Simulation summary

According to DFT-r2SCAN, MgZr₂N₃ (magnesium zirconium nitride) (No. 62) has a heat of formation of -1.75 eV atom⁻¹.
According to DFT-r2SCAN, InAlN₂ (indium aluminum nitride) (No. 1) (non-spin-polarized) has a heat of formation of -0.81 eV atom⁻¹.
According to DFT-HSE06, Sr₁₆Ge₁₅NbO₄₈ (No. 225) has a heat of formation of -2.31 eV atom⁻¹.
At the r2SCAN+U+rVV10 level, MoBrCl₃ (No. 2) shows a heat of formation of -0.92 eV atom⁻¹.
According to HSEsol, Rb₃CdI₅ (rubidium cadmium iodide) (No. 140) has a heat of formation of -1.32 eV atom⁻¹.
At the DFT (LDA) level, As₂Te₂S (No. 166) shows a heat of formation of -0.08 eV atom⁻¹.
At the r2SCAN+rVV10 level, Ge₇OsTe₁₆ (No. 82) shows a heat of formation of 0.04 eV atom⁻¹.
At the DFT-r2SCAN level, the Mg-Zr-Al compound MgZr₅Al₃ (No. 193) shows a heat of formation of -0.39 eV atom⁻¹.
At the r2SCANh level, Lu₆In₅TiO₁₈ (lutetium indium titanium oxide) (No. 8) shows a heat of formation of -2.94 eV atom⁻¹.
According to DFT-r2SCAN, the Sc-Os-Ir compound Sc₂OsIr (No. 225) has a heat of formation of -0.77 eV atom⁻¹.
According to DFT-r2SCAN, Pd₁₆C (palladium carbide) (No. 229) has a heat of formation of 0.03 eV atom⁻¹.
At the DFT-r2SCAN level, Mo₁₆Ru₄₈N (molybdenum ruthenium nitride) (No. 156) (non-spin-polarized) shows a heat of formation of 0.07 eV atom⁻¹.
At the DFT-r2SCAN level, the Ag-In compound Ag₇In₆ (No. 166) shows a heat of formation of -0.01 eV atom⁻¹.
At the HSE06+D3 level, chalcopyrite CdSnP₂ shows a heat of formation of -0.13 eV atom⁻¹. In experiments on it, the formation enthalpy is -89.8 kJ/mol.
At the DFT-PBEsol level, LaCu₅Si₃ (lanthanum copper silicide) (No. 63) shows a heat of formation of -0.37 eV atom⁻¹.
According to r2SCAN+rVV10, Ag₈Cu₈Zn₈Sn₇IrSe₃₂ (No. 5) has a heat of formation of -0.39 eV atom⁻¹.
At the DFT-r2SCAN level, MnAlSi (I4mm) shows a heat of formation of -0.29 eV atom⁻¹.
According to DFT-r2SCAN, TlSmW₂O₈ (thallium samarium tungsten oxide) (No. 15) has a heat of formation of -2.59 eV atom⁻¹.
At the DFT-r2SCAN level, Cs₃PrSb₂O₆ (No. 164) shows a heat of formation of -2.09 eV atom⁻¹.
At the r2SCAN+rVV10 level, hexagonal perovskite BaNiO₃ shows a heat of formation of -2.03 eV atom⁻¹.
At the DFT-PBEsol level, Nb5Se8 (C2/m) shows a heat of formation of -0.92 eV atom⁻¹.
According to DFT-r2SCAN, Na3Au2Bi3 (Cmcm) has a heat of formation of -0.31 eV atom⁻¹.
At the r2SCANh level, Mg₈Hg₃ZnS₁₂ (magnesium mercury zinc sulfide) (No. 1) shows a heat of formation of -1.26 eV atom⁻¹.
At the DFT-r2SCAN level, FeRhO₄ (iron rhodium oxide) (No. 65) shows a heat of formation of -1.13 eV atom⁻¹.